DFT results

HSE06 on r2SCAN+rVV10 geometries gives monoclinic ZrO2, space group P21/c (in-plane cell vectors of the polar phase's (001) plane scaled by -1% biaxial strain, own orientation of lowest energy) (remark: not checked against measurements) a calculated electronic band gap of 5.33 eV.